DFT results

Calculations on Ba3MnO6Sc [C2/c] with PBE+U yield a maximum spin magnetic moment on a single atom of 3.840 Bohr magnetons.
With PBEsol, we obtain for Si3Sn2 [Imm2] (+0.5% equibiaxial strain in (100)) an atomic volume of 25.4 Å³/atom.
With WC, we obtain for Pb6S3Se2Te [P4/mmm] (under 2 GPa) a calculated band gap of 0.00 eV.
Calculations on a nanosheet of CrGeTe3 (biaxial strain ε_∥ = +1.2%) with LDA yield a maximum spin magnetic moment on a single atom of 3.255 Bohr magnetons.